First-principles data

Compound & Symmetry & Case & Functional & Remark & Work function [eV] \\
\hline
rhombohedral MnNiSTe & R3m, #160 & two-dimensional crystal, 1-layer-thick film & LDA & doubtful & 4.88 \\
tetragonal ZrTaRu (1 0 0) surface & I4mm, #107 & 11.1 Å thick film & LDA & - & 3.47 \\
orthorhombic MgNi$_5$P$_2$ (0 1 0) surface & Immm, #71 & 15.9 Å thick film & BEEF-vdW & - & 4.33 \\
MoRh2Zn & P4/mmm & (110) surface, 7.9 Å film & HSE06 & - & 4.65 \\
tetragonal Ag$_3$Cu$_2$ (1 1 0) surface & I4/mmm, #139 & 7.9 Å thick film & optPBE-vdW & - & 4.57 \\
rhombohedral PdNiF$_6$ (10$\bar{1}$0) surface & R$\bar{3}$, #148 & 4.3 Å thick film & r2SCAN & - & 8.35 \\
CaLa2Pt2 & P4/mbm & (100) surface, 11.9 Å film & r2SCAN & - & 2.76 \\
CuAuO2 & P63/mmc & (10-10) surface, 12.9 Å film & HSE06 & - & 6.40 \\
Zr$_3$C$_2$N & - & (10$\bar{1}$0) slab, t$_{film}$ ≈ 8 Å, surface ∥ parent {211}_cubic, outermost C → B & HSE06 & - & 3.89 \\
quaternary Heusler MnRhCoSn (1 1 0) surface & - & 8.6 Å thick film & HSE06 & - & 4.57 \\
hexagonal SrGa$_5$ (11$\bar{2}$0) surface & P6/mmm, #191 & 4.6 Å thick film & r2SCAN & - & 3.83 \\
TiTaAl2C4 & C2/m & (010) surface, 6.2 Å film & PBEsol & - & 4.87 \\
Mg4CuZn & - & (100) film, about 13 Å thick & LDA & - & 3.62 \\
orthorhombic NbMoPd$_4$ (1 1 0) surface & Pmmm, #47 & 9.0 Å thick film & MS0 & - & 4.81 \\
cubic PdBiAs (0 0 1) surface & P2$_1$3, #198 & 9.5 Å thick film & r2SCAN & - & 4.51 \\
tetragonal Y$_5$Pd$_4$Ga (1 1 0) surface & P4/mmm, #123 & 9.8 Å thick film & r²SCAN+SOC & - & 3.30 \\
rhombohedral Y$_4$CuZn$_2$Ga (11$\bar{2}$0) surface & R$\bar{3}$m, #166 & 12.4 Å thick film & PBEsol & - & 3.57 \\
TiMo2 & - & (110) film, about 11 Å thick & HSE12s+SOC & - & 4.61 \\
monoclinic HfNb$_2$MoC$_4$ (0 1 0) surface & C2/m, #12 & 6.3 Å thick film & HSE06 & - & 3.88 \\
monoclinic SrCa$_3$Zn (0 1 0) surface & Cm, #8 & 6.2 Å thick film & HSE12s & - & 2.82 \\
monoclinic ScInAl$_2$N$_4$ (0 1 0) surface & C2/m, #12 & 4.6 Å thick film & PBEsol & - & 4.34 \\
tetragonal AuAl (0 0 1) surface & P4/nmm, #129 & 5.3 Å thick film & WC & - & 4.54 \\
CoNiCu4 & Cm & (010) surface, 4.9 Å film & LDA & - & 4.49 \\
tetragonal CoAg$_2$Al$_2$ (1 1 0) surface & I4mm, #107 & 14.6 Å thick film & optB88-vdW & doubtful & 4.56 \\
rhombohedral Ga$_2$S$_2$Te & R$\bar{3}$m, #166 & two-dimensional crystal, 2L & HSE06+D3(BJ) & - & 5.40 \\
tetragonal VCu$_2$ (1 0 0) surface & I4/mmm, #139 & 8.8 Å thick film & PBEsol & - & 4.43 \\
orthorhombic AgZn$_4$ (0 0 1) surface & Immm, #71 & 13.6 Å thick film & MGGAC & - & 4.18 \\
Pd2Au8Ag & - & (110) film, about 8 Å thick (on the ordered crystal's own axes), with Hg for the outermost Au & vdW-DF-cx & - & 4.33 \\
tungsten digermanide & - & (101) slab, thickness: approx. 12 Å & HSE06 & - & 4.92 \\
Pd$_2$AuCu$_2$ & - & (001) slab, ~9 Å thick ({110} of the parent tetragonal lattice), outermost Pd replaced by Ni & HSEsol & doubtful & 4.40 \\
orthorhombic Au$_6$Ag$_5$Cu (0 0 1) surface & Immm, #71 & 6.1 Å thick film & HSE06 & - & 4.52 \\
EuAu2Ge2 & I4/mmm & (100) surface, 4.4 Å film & r2SCAN & - & 4.20 \\